Calculations on Nb (space group No. 227) with RPA@r²SCAN yield a total energy with respect to the body-centered cubic phase of 143.9 meV/atom.